trigonal Rh2NiIn3 (10-10) (P-3m1, #164) (7.8-Å-thick slab) was studied in PET-OMat-S (machine-learned potential), where its surface formation energy equals 1.07 J/m².
Au substituting for Cu in CaY2Cu (P4/mmm) (1 in 8) was studied in r2SCAN+SOC (remark: doubtful: it includes the strain energy of another functional's geometry), where its substitutional energy equals -1.49 eV.
Within GAM, monoclinic KAuCl2 (C2/m, #12) is found to have a computed band gap E_g of 3.42 eV.
Within DFT-PBEsol, a Co_Mo center in D019 MoIr3 (with 16.7% cobalt) is found to have a unit-cell parameter a of 5.461 Å, a lattice constant c of 4.361 Å, an average nearest-neighbor distance at the 12-coordinate dopant site of 2.709 Å and a volumetric strain based on volume per atom of -0.914 %.
A V_Y⁰ center in tetragonal YZnSbO (P4/nmm, #129) (relative to the pure elements, supercell of 32 atoms) was studied in DFT-HSE06 (remark: doubtful: it includes the strain energy of another functional's geometry), where its formation energy E_f equals 5.75 eV.
Within HSEsol, tetragonal U2Ir2Sn (P4/mbm, #127) is found to have a computed band gap E_g of 0.00 eV.
monoclinic LuSc3H4O4Se4 (Cm, #8) was studied in B3PW91, where its computed band gap E_g equals 2.88 eV.
Within DFT-HSE06, Cd3HgZnS5 (R3m) is found to have a ΔH_f of -0.69 eV per atom.
A Bi_Pu center in trigonal Rb2PuCl6 (P-3m1, #164) (with 25% bismuth) was studied in PBEsol+SOC (remark: doubtful: the moment doesn't fit the electron count, so bands are partly filled on this k-mesh), where its total magnetization of the cell equals 9.994 μ_B, its maximum atom-resolved spin moment equals 3.612 μ_B and its maximum on-site orbital magnetic moment (absolute value) equals 2.720 μ_B.
Within DFT-HSE06, the (110) surface of TiIrPdCu (F-43m) (8.5 Å film) is found to have a computed band gap E_g of 0.00 eV.
SrWO4 (P2/c) was studied in HISS, where its computed band gap E_g equals 5.54 eV.
Within r2SCAN+SOC, a Hg_In center in hexagonal MgHf4InC2 (P-6m2, #187) (1 of 4 replaced) is found to have a density of states within about 0.4 eV of the Fermi energy of 0.457 states/eV per atom.
Within DFT-HSE06, monoclinic Ba8ZnGa2 (110) (C2/m, #12) (16.4-Å-thick slab) is found to have a vacuum work function of 2.29 eV.
orthorhombic Ti3Ni4Ge2SnSi (Imm2, #44) was studied in vdW-DF-cx (remark: doubtful: it includes the strain energy of another functional's geometry), where its ΔH_f equals -0.54 eV per atom.
Within r2SCAN+rVV10, monoclinic AuCuSeS3 (001) (P21/m, #11) (22.9-Å-thick slab) is found to have a surface formation energy of 0.44 J/m².
tetragonal RhCo4 (I4/mmm, #139) was studied in MACE-MPA-0 (machine-learned potential) (remark: without LO-TO splitting), where its ω_max(Γ) equals 226 1/cm.
Within N12, monoclinic TiTa5 (P21/m, #11) is found to have a density of states within about 0.4 eV of the Fermi energy of 1.477 states/eV per atom.
The (110) surface of Pd3NiCu2 (P4/mmm) (4.1 Å film) was studied in DFT-HSE06, where its vacuum work function equals 4.93 eV.
tetragonal Ta5Mo4Co (110) (P4/mmm, #123) (4.5-Å-thick slab) was studied in DFT-r2SCAN, where its average nearest-neighbor distance ⟨d_NN⟩ equals 2.558 Å, its vertical distance between the film's topmost and bottommost nuclei equals 2.126 Å and its min. internuclear distance equals 2.409 Å.
Within TASK, a neutral Pt vacancy (site 4 of 4) in Pt4S3Te5 (P3m1) (36-atom cell) is found to have a density of states within about 0.4 eV of the Fermi energy of 0.330 states/eV per atom.
cubic BaPdSi (001) (P213, #198) (10.0-Å-thick slab) was studied in DFT-PBEsol, where its density of states within about 0.2 eV of the Fermi energy equals 0.595 states/eV per atom.
A sheet of triclinic ZrS2Br2 (P-1, #2) (1-layer slab) was studied in rVV10, where its electron band mass equals 3.01 mₑ.
Within SOGGA, a Co_Cu center in monoclinic Sr2Cu2HfSe5 (C2/m, #12) (with 25% cobalt) is found to have a total magnetization of the cell of 2.007 μ_B and a maximum atom-resolved spin moment of 1.769 μ_B.
Within DFT-HSE06, tetragonal Hf8Si (100) (I4/mmm, #139) (13.9-Å-thick slab) is found to have a computed band gap E_g of 0.00 eV.